Task: estimate the RPBE result for the (101) surface of Y2GaAs in Cmcm (remark: on (101), C next to Ga and Y, O to Y, at a higher saddle than the lowest, with the bond at 1.33 Å).
Answer: transition-state energy for splitting CO2 in RPBE -0.49 eV